DFT results

the gas-phase dissociation MoMeCl5⁻ → MoCl5⁻ + CH3 was studied in ωB97M-V//ωB97X-D3(BJ) (remark: not checked against measurements; far from the other functionals), where its energy of dissociation at 0 K equals 0.42 eV.

Within ωB97M-V//ωB97X-D3(BJ), the gas-phase dissociation Ta(NtBu)(NMe2)⁺ → Ta(NMe2)⁺ + NtBu (remark: not checked against measurements; a ground state's spin is unsure) is found to have an energy of dissociation at 0 K of 6.31 eV.

Within ωB97M-V//ωB97X-D3(BJ), the Fe(CO)⁺ + Cl dissociation pathway of isolated FeCl(CO)⁺ (remark: not checked against measurements) is found to have an energy of dissociation at 0 K of 3.27 eV.

Within ωB97M-V//ωB97X-D3(BJ), the gas-phase dissociation TiCl4(NMe3)⁺ (in loosely held pieces) → TiCl4⁺ + NMe3 (remark: not checked against measurements) is found to have an energy of dissociation at 0 K of 3.90 eV.